Calculated properties

compound, space group, theory, result
SmUO4, R-3m, r²SCAN+U shifted to the HSE06 gap, ordinary index n_o at 589 nm (E ⊥ c) 2.24; refractive index n in the crystallographic c direction at λ = 589 nm 2.28
Cs2BaI2Cl2, "I4/mmm, #139", r²SCAN+rVV10 shifted to the HSE06 gap, ordinary index n_o at 589 nm (E ⊥ c) 1.71; refractive index n in the crystallographic c direction at λ = 589 nm 1.76
LiAgPdF5, "C2/c, #15", r²SCAN shifted to the HSE06 gap, RI at 589 nm (along b) 1.75; refractive index at 589 nm in a direction 25° from the a axis 1.85; index of refraction at 589 nm for light polarized 49° from the c-axis 2.38
C3H4EuN4O3, "P21/c, #14", r²SCAN+rVV10 shifted to the HSE06 gap, "RI at 589 nm (along b) 1.61; refractive index (589 nm, nearly ⊥ bc plane) 1.63; index of refraction at 589 nm for light polarized 3° from the c-axis 1.85"
LiMn(HPO4)2, P21212, r²SCAN+U shifted to the HSE06 gap, n_a(589 nm) 1.80; RI at 589 nm (along b) 1.69; refractive index n in the crystallographic c direction at λ = 589 nm 1.85
C16H16N4O3, P-1, r²SCAN+rVV10 shifted to the HSE06 gap, refractive index at 589 nm in a direction 19° from the a axis 1.52; refractive index at 589 nm in a direction 39° from the b axis 1.95; index of refraction at 589 nm for light polarized 22° from the c-axis 2.89
KAgPuS3, "Cmcm, #63", r²SCAN+rVV10 shifted to the HSE06 gap, n_a(589 nm) 3.66; RI at 589 nm (along b) 2.46; refractive index n in the crystallographic c direction at λ = 589 nm 4.22
SmCdB5O10, "P21/c, #14", r²SCAN shifted to the HSE06 gap, refractive index at 589 nm in a direction 8° from the a axis 1.75; RI at 589 nm (along b) 1.77; 589 nm index of refraction with vibration direction nearly normal to (001) 1.78